Computed values

crystal & symmetry & theory & B$_{0}$ [GPa] \\
\hline
lanthanum nickel silicide LaNi$_{2}$Si & Pmmn & PBEsol & 103 \\